Crystal	Space group	System	Theory	Net moment [μB/atom]
hexagonal NiRu$_{3}$Mo$_{2}$	P-6m2	(11-20) slab, 8.2 Å thick film	optPBE-vdW	0.0
CrLiSe$_{2}$	-	(11-20) thin film, ~7 Å slab cut parallel to {110} of the cubic parent structure, with Cu occupying the outermost Li sites	EV93	0.8